YHOS [P2_1/m]; SevenNet-l3i5 (machine-learned potential); incompressibility 64 GPa
Au5Zn4Al [P4/mmm]; GGA-PBEsol; incompressibility 142 GPa
Sc5Co4Sn [P4/mmm]; MACE-MPA-0 (machine-learned potential); incompressibility 98 GPa
Cs2NaUCl6 [Fm-3m]; GGA-PBEsol; incompressibility 19 GPa
YSc4N5 [I4/m]; PET-MAD-S 1.6+D3(BJ) (machine-learned potential); incompressibility 186 GPa
Ta3NbAs2P2 [Cm]; PET-MAD-S 1.6 (machine-learned potential); incompressibility 167 GPa
LuSc3C3 [Cc]; PET-OMat-S (machine-learned potential); incompressibility 89 GPa
Ta5CN4 [P-6m2]; HSE; incompressibility 357 GPa
In3Ga2AsSb4 [Cm]; GGA-PBEsol; incompressibility 48 GPa
KTl2Br3 [Immm]; PET-OMat-S (machine-learned potential); incompressibility 15 GPa
Zr2Fe8Si3Ge [Amm2]; MACE-MPA-0 (machine-learned potential); incompressibility 164 GPa
Ca4Cd3Ag [Im-3m]; HSE; incompressibility 32 GPa
Sr3LaPd4As4 [C2/m]; SevenNet-0 (machine-learned potential); incompressibility 68 GPa
Zn5Cd3S2Se4Te2 [Cm]; MACE-MPA-0 (machine-learned potential); incompressibility 46 GPa
Y5CuIn4 [P4/mmm]; GGA-PBEsol; incompressibility 66 GPa
Zn4SeS2Te [I-4]; Stillinger-Weber (force field); incompressibility 82 GPa